Calculated properties

Crystal & Symmetry & System & Theory & Unit-cell edge length a [angstrom] & Lattice parameter b [angstrom] & c lattice constant [angstrom] & Mean dopant-site bond length (CN = 9) [angstrom] & Relative change in mean atomic volume [%] \\
\hline
cotunnite HfO2 & Pnma & Co substituting for Hf, 12.5% Co & DFT (r2SCAN) & 5.545 & 3.325 & 6.404 & 2.298 & -0.748 \\